We ran r²SCAN+rVV10 on the reaction Zn-O + HF → Zn-F + H-O of one molecule with one Zn-O bond in vitreous InGaZnO4 (at one 1.99 Å bond picked for a low product, with the attacked Zn bonded to 4 O, and the leaving O to 1 Ga, 1 Zn and 1 In at angles of 100° and 116° to the bond, before the molecule comes) (remark: a learned potential made the glass) and found that its Bader charge of the attacked Zn is 1.28 e and its Bader charge of the leaving O is -1.27 e.